Calculated properties

Mn at the Σ9 (114)[11̄0] symmetric tilt grain boundary in fcc Ir, 0.8 solute atoms per nm² / DFT (r2SCAN) (remark: this method missed its lab check; a lower structure may exist) / energy change on moving the solute from its most stable bulk Ir site to the most stable segregation site (negative if bound) -0.34 eV